Simulation summary

Au2ZnGeS4 [I-42m] was studied in GGA-PBE, where its E_f equals -0.19 eV atom⁻¹. hexagonal aluminum monoxycarbide [P-6m2, #187] was studied in GGA-PBE, where its E_f equals -1.20 eV atom⁻¹. Within PET-OMAD-S (machine-learned potential), monoclinic ordered Ge1.5Si1.5N4 [C2, #5] is found to have an E_f of -0.66 eV atom⁻¹. Within GGA-PBEsol, orthorhombic Li12Ga4SO11 [Amm2, #38] is found to have an E_f of -1.74 eV atom⁻¹. Within GGA-PBEsol, monoclinic Hf2ZrTiO8 [Pm, #6] is found to have an E_f of -3.39 eV atom⁻¹. delta2-molybdenum mononitride was studied in optB88-vdW, where its E_f equals -0.61 eV atom⁻¹. Experiment gives MoN (phase not stated) a formation enthalpy of -17 kcal/mol. orthorhombic silver gallium sulfide [Pmn2_1, #31] was studied in LAK (remark: doubtful: it includes the strain energy of another functional's geometry), where its E_f equals -0.63 eV atom⁻¹. Experiment gives AgGaS2 (I-42d) a formation enthalpy of -302.8 kJ/mol (298 K, EMF). orthorhombic InB5P6 [Amm2, #38] was studied in PET-MAD-S 1.6 (machine-learned potential) (remark: doubtful: it includes the strain energy of another functional's geometry), where its E_f equals 0.21 eV atom⁻¹. Within GGA-PBEsol, trigonal Ti2S [P-3m1, #164] is found to have an E_f of -1.03 eV atom⁻¹. Within GGA-PBE, tetragonal Pb2NbSnSe6 [P4/mmm, #123] is found to have an E_f of -0.22 eV atom⁻¹. rhombohedral PbNbCSn [R3m, #160] was studied in PET-MAD-S 1.6 (machine-learned potential) (remark: doubtful: it includes the strain energy of another functional's geometry), where its E_f equals 0.29 eV atom⁻¹. Within GGA-PBE, a sheet of MgSiS3 (remark: doubtful: it includes the strain energy of another functional's geometry) is found to have an E_f of -0.57 eV atom⁻¹. Within GGA-PBEsol, Hf2Ti2N3 [R3m] is found to have an E_f of -1.62 eV atom⁻¹. Within WC, InAl3AsBi3 [Cm] (remark: doubtful: it includes the strain energy of another functional's geometry) is found to have an E_f of -0.01 eV atom⁻¹. Within MS2, orthorhombic Ti2TaVSi4 [Pmm2, #25] (remark: doubtful: it includes the strain energy of another functional's geometry) is found to have an E_f of -0.31 eV atom⁻¹. CaHfH6 [R-3m] was studied in AM05 (remark: doubtful: it includes the strain energy of another functional's geometry), where its E_f equals -0.40 eV atom⁻¹.